A Ga atom (bonded to 5 O; 3.07 Å from the defect) at an O vacancy (charge 0; the missing O was bonded to 1 In and 2 Ga; nearest metals In at 1.8 Å, Ga at 1.8 Å, Ga at 3.0 Å, Ga at 3.1 Å and Ga at 3.5 Å) in amorphous indium gallium oxide with an atomic In:Ga ratio of 1:5 was studied in DFT (r2SCAN) (remark: not checked against measurements; a learned potential made the glass; with the core hole its sign may differ), where its initial-state chemical shift of the Ga 1s binding energy from its mean in the defect-free film equals 0.03 eV and its ΔE_B(Ga 1s, initial state) with respect to the same site in the defect-free cell equals -0.06 eV.
Within HISS, H_i near the m-ZrO2(001)/a-SiO2 interface (0.1 Å into the amorphous SiO2 from interface 1, bonded to 1 O at charge +1, bonded to 1 Si + 1 Zr at charge -1, Fermi level at the VBM of monoclinic ZrO2, against H2 molecules) (remark: one site in one model; not checked against measurements) is found to have an E_f (q = +1) of -4.39 eV and an E_f (q = -1) of 5.99 eV.
the reaction CH3OH* → CH3* + OH* on Ir(211) precovered with 9.1 CO per nm² (1.09 nm² cell) was studied in r2SCAN+rVV10//rev-vdW-DF2 (remark: the same calculation in rev-vdW-DF2 missed its lab check on clean surfaces' barriers; only an estimate, as no saddle converged), where its transition-state energy relative to the adsorbed reactant equals 1.80 eV, its reverse barrier referenced to the products adsorbed separately equals 1.40 eV, its TS energy vs. gas-phase reactant equals 0.94 eV and its ΔE_TS relative to the clean surface (gas-phase reference for both) equals 0.45 eV.
Within DFT (PBEsol), the band of the Si-O stretch of OH bonded to Si (mixed with the motion of the slab's own bonds; 3 modes per cell) at the reacting site after the step O-HfCl3* + HCOOH → O-HfCl2(O2CH)* + HCl (earlier: HfCl4 binds at O-H and loses Cl as HCl) on (101) surface of α-cristobalite SiO2 with 4.9 Q³ silanols/nm² (1.6 nm² per periodic cell) (remark: such values missed their lab check in r2SCAN+rVV10; another conformer than in r2SCAN+rVV10; the product may have lower forms) is found to have an intensity-weighted band centre (harmonic) of 945 cm⁻¹.
The complex formed by a vacancy and a substitutional Sb atom in diamond cubic silicon (space group Fd-3m) (energetically preferred configuration in each charge state) was studied in DFT (r2SCAN) (remark: the spin is unsure), where its lowest of the three principal elastic dipole components, charge -1, Fermi level pinned to the VBM (positive = lattice dilation) equals -21.6 eV, its elastic dipole tensor, middle principal component, q = -1, E_F at VBM, positive if the defect expands the lattice equals 0.9 eV and its maximum eigenvalue of the elastic dipole tensor P_ij for q = -1 and E_F = E_VBM (positive = expansive) equals 0.9 eV.
Within detailed balance with unit sticking on optB88-vdW//rev-vdW-DF2, P(CH3)3 adsorbed on Al/Cu-terminated θ-CuAl2(101) (remark: the same calculation in rev-vdW-DF2 missed its lab check on binding energies) is found to have a lg(k_des/s⁻¹) at T = 200 °C of 4.4, a lg(k_des/s⁻¹) at T = 300 °C of 6.4 and a lg(k_des/s⁻¹) at T = 400 °C of 7.8.
the reaction Hf(MeCp)2* → Hf(MeCp)* + (MeCp)* on Si-terminated HfSi(210) (axes b < c < a) was studied in optB88-vdW//rev-vdW-DF2 (remark: the same calculation in rev-vdW-DF2 missed its lab check), where its transition-state energy relative to the adsorbed reactant equals 0.70 eV.
wurtzite ZnS with Cd on 50% of the cation sites (stress-free, one quasi-random Zn24Cd24S48 cell, single domain) was studied in DFT (r2SCAN) (remark: not checked against measurements; uncertain, as one strain is very soft), where its d33 equals 5.1 pm/V, its d31 equals -2.8 pm/V and its d15 equals -7.8 pm/V.
Within hybrid DFT (HSE06), an extra carbon atom in an interstitial position near the SiO2/SiC(1-100) boundary (4H polytype) (depth 1.1 Å in amorphous SiO2 measured from interface 1, bonds to 1 C and 1 O in the +2 charge state and to 1 O in the -2 state) (remark: one site in one model; includes a wider rearrangement of the stack; its rebonding leaves an atom further out short of a bond; this method missed its lab check) is found to have a vertical charge transition level (charge 0 to -1) above the valence-band maximum of 4H-SiC of 3.69 eV, an E(q = -1, geometry of q = 0) − E(q = -1, relaxed geometry) of 0.92 eV, a vertical charge transition level (charge -1 to 0) above the valence-band maximum of 4H-SiC of 1.26 eV, an E(q = 0, geometry of q = -1) − E(q = 0, relaxed geometry) of 1.52 eV and a ΔQ = (Σ m_i ΔR_i²)^½ between charge states 0 and -1 of 2.0 amu^½ Å.
A surface O atom (bonded to 2 Hf, and to C of the adsorbate; 0.1 Å below the adsorbate-free surface's top heavy atom) beside intact adsorbed hexafluoroacetylacetone (enol) on (001) facet of monoclinic-phase HfO2, fluorinated to 7.6 bridging F per nm² (coverage = 0.95/nm2) was studied in r2SCAN ΔSCF on r2SCAN+rVV10 geometries (remark: its lab check passed, but had no case like this; one of several forms of this termination; the surface is metastable, as it has a lower form; at best metastable, as a reacted form is lower), where its O 1s BE (vs. E_vac of the adsorbate-free surface, one-point calibration to experiment) equals 537.96 eV, its binding energy offset of the oxygen 1s photoemission peak from the substrate's own peak equals 1.52 eV, its initial-state O 1s chemical shift referenced to the substrate signal equals 1.00 eV and its core-hole screening contribution to the O 1s BE shift relative to the substrate signal equals 0.52 eV.
[Ge(C2H5NO2)(OH)(H2O)]+ (solvent: water) (trigonal pyramidal, singlet, ligand bound by 1 carboxyl O, protonated at amine N; ligand, in any protonation state: glycinate) was studied in ωB97M-V/SMD//B3LYP-D4 with no outer waters, where its Wiberg index of the germanium–carboxyl oxygen bond equals 0.51, its WBI of the Ge–O(hydroxide) bond equals 0.81 and its WBI for the Ge–O_water bond equals 0.41.
An O atom (bonded to C; one of 2 alike) of intact adsorbed dicobalt hexacarbonyl tert-butylacetylene on clean Ru(0001) (coverage = 0.63/nm2) was studied in PBEsol ΔSCF on r2SCAN+rVV10 geometries (remark: not checked against measurements; partly dissociated, with a bond stretched by over 18%; a charge-transfer final state, so the main line may lie higher), where its ΔE_B(O 1s) + Φ(adsorbate-free surface), relative to gaseous Co2(CO)6(HC≡CtBu), O bonded to C equals -1.94 eV.
an intermediate of the gas-phase ligand exchange Rh(EtCp)(chd) + AlH3 → RhH(chd) + AlH2(EtCp) (singlet, with both the old and the new bonds; chd: 1,3-cyclohexadiene) was studied in ωB97X-D3(BJ), where its Al-C bond distance (bond that forms during the reaction) equals 2.03 Å and its Al–C Mayer BO (bond made in the reaction) equals 1.04.
Within DFT (LDA), Hf0.75Zr0.25O2 in the tetragonal P42/nmc structure with Sc replacing 12.5% of the cations, charge-balanced by vacancies on 3.12% of the O sites (fully relaxed, single Hf21Zr7Sc4O62 SQS) (remark: the same calculation in r2SCAN+rVV10 missed its lab check) is found to have a tr(ε^S)/3 (static, relative) of 38.7, a smallest principal value of ε_r^S (static) of 22.2, an intermediate principal component of the static permittivity tensor (clamped) of 40.7 and a largest principal static ε_r at constant strain of 53.2.
a freestanding (111)-oriented Hf0.5Zr0.5O2 thin film 5 cation layers thick, cut from the ferroelectric orthorhombic Pca2_1 phase (polar axis c, Hf and Zr in alternating planes, 1 O²⁻ added on the positive face and 1 O²⁻ removed from the negative face per 45 Å² cell) was studied in one-shot HSE06 on r2SCAN+rVV10 orbitals and geometries (remark: not checked against measurements; the k-mesh can miss a band edge), where its ionization energy at the positive polar face equals 6.88 eV, its ionization energy of the negative polar surface equals 6.61 eV, its electron affinity E_vac − E_C on the side with positive bound polarization charge equals 1.85 eV and its calculated band gap E_g (counting any surface states) equals 5.03 eV.
Within r2SCAN+rVV10, a shorted capacitor of polar (Pca21) Hf0.5Zr0.5O2 (111) between Rh(111) electrodes (6 cation planes thick, ordered alloy, fcc Rh strained to fit the film, abrupt single-domain model, polarization counted from cubic fluorite, with 1/2 O removed for each outermost cation at its top interface, polarized toward the top interface) (remark: the same calculation in HSE06 missed its lab check) is found to have an electron barrier height for polarization directed away from the interface of 1.99 eV, an electron barrier Φ_e at the interface with positive bound polarization charge of 1.87 eV, a hole injection barrier at the electrode from which the polarization points away of 2.60 eV and a hole injection barrier at the electrode to which the polarization points of 2.72 eV.
Within hybrid DFT (HSE06), O_i near the m-HfO2(001)/a-SiO2 interface (2.3 Å into the monoclinic HfO2 from interface 2, bonded to 3 Hf at charge 0, bonded to 3 Hf at charge -2) (remark: one site in one model; the defect moves or rebonds away from this site) is found to have a net spin polarization N↑ − N↓ in charge state -1 of 1 μB, a distance from the O atom to its nearest bonded neighbor, Hf, in the -1 charge state of 2.030 Å, an intrinsic atomic orbital (IAO) partial charge of O in charge state -1 of -0.74 e and a highest Hirshfeld atomic spin density, on O, q = -1 of 0.59 μB.
a (-201) slab in vacuum with 6 cation layers cleaved from bulk θ-Al2O3 (space group C2/m) (hkl for a 11.8 × 2.9 × 5.6 Å cell, 2×1 in-plane cell, +2 HF per face per 41 Å²) was studied in r2SCAN+rVV10 (remark: not checked against measurements), where its surface stress along the 5.81 Å cell edge (tensile positive) equals 5.18 N/m, its transverse surface stress (90° to the 5.81 Å cell axis, tensile > 0) equals 0.69 N/m and its absolute off-diagonal component of the surface stress tensor, with one axis along the 5.81 Å cell edge equals 0.01 N/m.
Within HSE06 on r2SCAN geometries, an O atom (bonded to 1 Ga and 2 Zn; 3.21 Å from the defect) at interstitial H (charge -1; as a hydroxyl; nearest metals Zn at 2.3 Å, Ga at 2.4 Å, Ga at 2.5 Å, Ga at 2.7 Å and Ga at 2.8 Å) in amorphous gallium zinc oxide with an atomic Ga:Zn ratio of 2:1 (remark: such values missed their lab check; a learned potential made the glass; metals trap two of the electrons; includes a lasting rearrangement of the glass) is found to have a nuclear quadrupole coupling constant C_Q of ¹⁷O of 4.57 MHz.
Within LAK ΔSCF on r2SCAN geometries, a Zn atom (neighbours O at 1.93, 2.06, 2.08 and 2.10 Å; H at 1.68 Å; nearest metal Ga at 2.96 Å; 1.68 Å from the defect) at an O vacancy holding one H (charge -1; as H on metal; the missing O was bonded to 2 Ga and 1 Zn; nearest metals Ga at 1.5 Å, Ga at 1.5 Å, Zn at 2.1 Å, Zn at 3.5 Å and Zn at 3.6 Å) in non-crystalline In–Ga–Zn oxide with [In]:[Ga]:[Zn] = 1:4:1 (remark: not checked against measurements; a learned potential made the glass; metals trap two of the electrons, and in HSE06 such forms are almost never as stable as charge +1; without the cell's charged background, about 0.2 eV higher per unit of positive charge) is found to have a Zn 2p XPS binding energy shift vs. the mean over Zn atoms in the defect-free film of -0.65 eV.
Within r2SCAN+rVV10, the reaction Zr-O + H2 → Zr-H + H-O of one molecule with one Zr-O bond in amorphous Zr2Al2O7 (at one 2.17 Å bond picked as typical, with the attacked Zr bonded to 7 O, and the leaving O to 1 Al and 2 Zr at angles of 97° and 107° to the bond) (remark: a learned potential made the glass) is found to have a zero-point energy correction to the pre-reaction complex energy (relative to the free gas and the empty glass) of 0.19 eV.
polar orthorhombic (Pca21) HfO2 with Ce on 12.5% of the cation sites ((111) film at +2% biaxial strain, one quasi-random Hf28Ce4O64 cell, uniform polarization reversal with the polar and spacer layers swapping roles) was studied in DFT (r2SCAN) (remark: not checked against measurements; another path to the same state is lower), where its ferroelectric switching barrier equals 33.6 meV per formula unit.
Within rev-vdW-DF2 on r2SCAN+rVV10 geometries, the reaction Ga-O + H2O → Ga-OH + H-O of one molecule with one Ga-O bond in amorphous InGaZnO4 (at one 1.91 Å bond picked for a low transition state, with the attacked Ga bonded to 5 O, and the leaving O to 2 Ga and 1 In at angles of 104° and 105° to the bond) (remark: barely checked against measurements; a learned potential made the glass; other bonds change too; probably about 0.2 eV too low, to judge by coupled cluster on molecules; the search is unsure in glasses with a metal; a higher saddle may lie on the way) is found to have an energy of the transition state with respect to the separated reactants (free molecule and glass) of -0.01 eV.
Within B3LYP-D4/C-PCM, the first intermediate of the wet-etch step in which aqueous HF breaks the Si-N bond of the silicon nitride cluster Si(NH2)2(OH)-NHSiH3 (2 further explicit waters, etchant at 1 mol/L, associative path; at this point: adduct) is found to have a distance between the central Si and the leaving N of 1.735 Å.
The complex formed by a Nb atom occupying a Zr lattice site and a Cl atom occupying an O lattice site in m-zirconium dioxide (charge -1, spin 1/2, on the O site with 3 Zr at a mean 2.09 Å, about C1 symmetry, nucleus: O with 3 Zr at 2.09 to 2.26 Å and 1 Nb at 2.18 Å, 2.18 Å from the atom with the most spin) was studied in DD-PBE0 on HSE06 geometries, where its a_iso(¹⁷O) equals -1.17 MHz, its anisotropic ¹⁷O hyperfine coupling constant b (A∥ = a + 2b) equals -3.72 MHz, its ¹⁷O quadrupolar coupling constant C_Q equals -1.65 MHz and its Voronoi spin population of the atom equals 0.031 electrons.
a free pair of neutral osmium and iridium atoms (lowest-energy electronic solution found, classical scattering integral over the repulsive part of the pair potential, energy as E_CM) was studied in scalar-relativistic MP2 (remark: not checked against measurements; far from CCSD(T), as second order isn't enough), where its cross section for momentum transfer at an energy of 100 eV equals 5.20 Å² and its cross section for momentum transfer at an energy of 300 eV equals 3.62 Å².
The etch step COF2(g) → COF (near the surface, with no covalent bond to it) + F (on 3 Mo) (COF2 breaking its C-F bond) on monolayer MoS2 with one in 16 top-layer S atoms missing (A_cell = 1.40 nm²) was studied in RPBE//r2SCAN+rVV10 (remark: not checked against measurements), where its E_a (from the adsorbed state) equals 1.86 eV, its barrier height relative to the separated reactants equals 1.99 eV, its reverse barrier height equals 0.42 eV and its ΔE‡_overall (maximum of E_j − E_i with state j after state i) equals 1.99 eV.
Within rev-vdW-DF2, an adsorbed Cl atom on the Al-terminated Al3Ti(110) surface precovered with 5.7 Al(CH3)/nm² (slab cell with a surface area of 1.4 nm²) (remark: this method missed its lab check on clean surfaces; an adsorbed state may be short-lived; the layer has a lower arrangement that the search missed; the search may have missed a lower arrangement of the layer) is found to have an E_ad (negative = bound) of -3.75 eV and an adsorption energy penalty vs. the clean surface (positive = weaker binding) of -0.05 eV.
Within PBE0-D3(BJ)//ωB97X-D3(BJ), the reactant complex of the gas-phase reaction MoH2Cp2 + Si(OH)(CH3)(OSiH3)2 → MoH(OSi(CH3)(OSiH3)2)Cp2 + H2 (singlet; second reactant: a molecular model of a silanol beside a methyl; surface modeled: a low-k organosilicate) (remark: not checked against measurements) is found to have a H(298 K) − ΣH(free reactants, 298 K) of -50.3 kJ mol⁻¹.
An O atom (bonded to 2 In and 1 Ga at 1.80 to 2.20 Å) in amorphous indium gallium oxide with an atomic In:Ga ratio of 2:1 (quenched structure 4, no defects) was studied in LAK on r2SCAN geometries (remark: such values missed their lab check; a learned potential made the glass), where its nuclear quadrupole coupling constant C_Q of ¹⁷O equals 3.98 MHz.
the reaction C2H5* → CH3CH* + H* on Al-terminated D023-ZrAl3(110) was studied in rev-vdW-DF2 (remark: not checked against measurements), where its reaction energy with each species adsorbed separately equals -0.12 eV.
Within r2SCAN+rVV10, initially bare Cu(100), after adsorbing 7.9 F per nm² (1.01 nm² cell) is found to have a mean net atomic charge (Bader) of added F with 2 Cu neighbours of -0.68 e and a d_F-Cu (avg.), added F bound to 2 Cu of 1.913 Å.